{"compound": "KTaO3", "space_group": "Pm-3m", "method": "r2SCAN0", "computed widest gap near the Fermi level [eV]": 4.551, "computed gap between filled and empty levels [eV]": 4.551, "observed": "band gap 3.5 eV (perovskite)"}
{"compound": "Mg1 Se2 Sr1", "space_group": "R-3m", "system": "V_Se^{×}, -1.5% biaxial strain in the (0001) plane (cubic {111}), 28-atom supercell", "method": "HSE06@PBE", "computed widest gap near the Fermi level [eV]": 1.500, "computed gap between filled and empty levels [eV]": 1.289}
{"compound": "HfZrO4", "space_group": "Pmmn", "method": "DFT (PBE)", "computed widest gap near the Fermi level [eV]": 4.205, "computed gap between filled and empty levels [eV]": 4.205}
{"compound": "Be3 O3 Se1 Zn1", "space_group": "Pm", "system": "Zn_i^{×}, 32-atom supercell", "method": "HSE06@PBE", "computed widest gap near the Fermi level [eV]": 2.347, "computed gap between filled and empty levels [eV]": 2.347}
{"compound": "ordered Ge0.7Si0.3", "space_group": "Cm", "system": "Ga_Si (site 2 of 3), 1 of 9 replaced", "method": "DFT (PBE)", "computed widest gap near the Fermi level [eV]": 0.271, "computed gap between filled and empty levels [eV]": 0.000}
{"compound": "Ge2 Si1", "space_group": "I-4m2", "system": "Sb_Ge (next to 4 Si), 25% Sb substitution", "method": "mBJ", "computed widest gap near the Fermi level [eV]": 0.880, "computed gap between filled and empty levels [eV]": 0.000}
{"compound": "ordered InSe0.75S0.25", "space_group": "P3m1", "system": "V_Se^{×} (site 1 of 3), 32-atom supercell", "method": "DFT-LDA", "computed widest gap near the Fermi level [eV]": 0.404, "computed gap between filled and empty levels [eV]": 0.404}
{"compound": "CaPbF4", "space_group": "R-3m", "system": "neutral Pb vacancy, under -1% of biaxial strain in the (0001) plane ({111} on the underlying cubic axes), 24-atom cell", "method": "HSE06@PBE", "computed widest gap near the Fermi level [eV]": 3.477, "computed gap between filled and empty levels [eV]": 2.376}